{"compound": "(101) surface of α-cristobalite SiO2 with 4.9 Q³ silanols/nm²", "system": "band of the Si-O stretch of OH bonded to Hf and Si (one mode per cell) at the reacting site after the step Si-O-H* + HfCl4 → Si-O-HfCl3* + HCl (earlier: SiCl4 binds at O-H and loses Cl as HCl, then H2O replaces the grafted group's Cl with OH, releasing HCl (three times)), 1.6 nm² cell", "method": "r2SCAN+rVV10", "remark": "such values missed their lab check in r2SCAN+rVV10; the product may have lower forms", "harmonic wavenumber [cm-1]": 837}